First-principles data

Ce2AsON [I-4m2] by r2SCAN => density 6.96 g cm⁻³, energy relative to the most stable decomposition products 10 meV/atom, atomisation energy per atom 5.94 eV/atom
SrSn2As2 [P-3m1] by r2SCAN+rVV10 => density 5.41 g cm⁻³, energy relative to the most stable decomposition products 48 meV/atom, atomisation energy per atom 3.61 eV/atom
LiBeN [P21/c] by r2SCAN => density 1.97 g cm⁻³, energy relative to the most stable decomposition products -84 meV/atom, atomisation energy per atom 4.39 eV/atom
dithallium tritelluride [Pbam] by r2SCAN => density 7.22 g cm⁻³, atomisation energy per atom 2.39 eV/atom; vs measured: Tl2Te3 (monoclinic, Cc): density = 7.988 g/cm³ (X-ray density, X-ray diffraction)
Lu2MgSe4 [P2/m] by r2SCAN+rVV10 => density 6.68 g cm⁻³, energy relative to the most stable decomposition products 38 meV/atom, atomisation energy per atom 5.00 eV/atom
TlBeF3 [Cmc21] by r2SCAN => density 5.78 g cm⁻³, energy relative to the most stable decomposition products -10 meV/atom, atomisation energy per atom 4.62 eV/atom
Ca4Sb3 [I-43d] by r2SCAN => density 4.11 g cm⁻³, atomisation energy per atom 3.46 eV/atom, DOS(EF) 0.75 per eV per atom
FePS [P21/c] by r2SCAN => density 4.99 g cm⁻³, energy relative to the most stable decomposition products -22 meV/atom, atomisation energy per atom 4.17 eV/atom; vs measured: density = 4.84 g/cm³ (arsenopyrite type, 298 K, X-ray density)
Ho2O2(CN2) [P-3m1] by r2SCAN => density 6.99 g cm⁻³, energy relative to the most stable decomposition products -70 meV/atom
germanium monosulfide [Imm2] by r2SCAN+D4 => density 3.30 g cm⁻³, energy relative to the most stable decomposition products 59 meV/atom; vs measured: GeS (amorphous): density = 3.31 g/cm³ (freshly precipitated powder)
CuScTe2 [P3m1] by r2SCAN => density 5.82 g cm⁻³, energy relative to the most stable decomposition products 32 meV/atom, atomisation energy per atom 4.01 eV/atom
Sr3Bi4I2 [I4/mmm] by rev-vdW-DF2 => density 6.92 g cm⁻³, energy relative to the most stable decomposition products 28 meV/atom, DOS(EF) 0.33 per eV per atom
CaGeB [P-6m2] by r2SCAN => density 4.13 g cm⁻³, energy relative to the most stable decomposition products 269 meV/atom, atomisation energy per atom 4.40 eV/atom, DOS(EF) 0.28 per eV per atom
CsBiO2 [C2/c] by r2SCAN => density 6.32 g cm⁻³, energy relative to the most stable decomposition products -16 meV/atom, atomisation energy per atom 3.62 eV/atom
Zr2InN [P63/mmc] by r2SCAN => density 7.39 g cm⁻³, atomisation energy per atom 5.86 eV/atom, DOS(EF) 0.393 per eV per atom; vs measured: density = 7.53 g/cm³ (theoretical density from lattice parameters)
KLi2ZrP2 [P-3m1] by r2SCAN+rVV10 => density 2.50 g cm⁻³, energy relative to the most stable decomposition products 141 meV/atom, atomisation energy per atom 3.70 eV/atom, DOS(EF) 0.32 per eV per atom
AlAsS4 [I-4] by rev-vdW-DF2 => density 2.72 g cm⁻³, energy relative to the most stable decomposition products 105 meV/atom
NiHf2S4 [Cm] by r2SCAN+rVV10 => density 6.91 g cm⁻³, energy relative to the most stable decomposition products 0 meV/atom, atomisation energy per atom 5.92 eV/atom
CsSrPSe4 [Pnma] by r2SCAN+rVV10 => density 4.28 g cm⁻³, energy relative to the most stable decomposition products -22 meV/atom, atomisation energy per atom 3.66 eV/atom
WS4 [C2] by r2SCAN+D4 => density 4.95 g cm⁻³, energy relative to the most stable decomposition products 40 meV/atom
samarium vanadate [Ia-3d] by r2SCAN => density 5.33 g cm⁻³, energy relative to the most stable decomposition products 143 meV/atom
Ac2Ge2O7 [Cmc21] by r2SCAN => density 8.15 g cm⁻³, energy relative to the most stable decomposition products 88 meV/atom, atomisation energy per atom 5.88 eV/atom
lead diiodide [R3m] by r2SCAN+rVV10 => density 6.14 g cm⁻³, energy relative to the most stable decomposition products 80 meV/atom, atomisation energy per atom 2.66 eV/atom; vs measured: PbI2 (P-3m1): density = 6.2 g/cm³ (300 K), cohesive energy = 1.97 eV per atom
Ge2SbP3 [Pnma] by r2SCAN => density 4.05 g cm⁻³, atomisation energy per atom 3.42 eV/atom
NaPdCd2 [Cmcm] by r2SCAN => density 6.86 g cm⁻³, atomisation energy per atom 2.09 eV/atom, DOS(EF) 0.297 per eV per atom
CdZr(BO3)2 [R-3c] by r2SCAN => density 4.81 g cm⁻³, atomisation energy per atom 6.31 eV/atom
MoTc2C [R-3m] by r2SCAN => density 10.05 g cm⁻³, energy relative to the most stable decomposition products 131 meV/atom, atomisation energy per atom 6.39 eV/atom, DOS(EF) 0.61 per eV per atom
CdBi2Se [R-3m] by r2SCAN+rVV10 => density 7.79 g cm⁻³, energy relative to the most stable decomposition products 73 meV/atom, atomisation energy per atom 2.57 eV/atom, DOS(EF) 0.04 per eV per atom
TiBCl [P-3m1] by PBEsol => density 3.71 g cm⁻³, DOS(EF) 0.25 per eV per atom
Sb2O3(TeO3) [P21] by r2SCAN => density 5.70 g cm⁻³, energy relative to the most stable decomposition products 70 meV/atom, atomisation energy per atom 3.99 eV/atom
CsMnSb [P4/nmm] by r2SCAN+rVV10 => density 5.17 g cm⁻³, energy relative to the most stable decomposition products -112 meV/atom, atomisation energy per atom 2.88 eV/atom
CuTiS2 [Pm] by r2SCAN+rVV10 => density 4.40 g cm⁻³, atomisation energy per atom 4.89 eV/atom, DOS(EF) 0.199 per eV per atom